Simulation summary

| formula | space group | functional | resistivity–mean free path product along the worst axis [×10⁻¹⁶ Ω m²] |
|---|---|---|---|
| Ba3Zr2S6 (barium zirconium sulfide) | #167 | r2SCAN+rVV10 | 143 |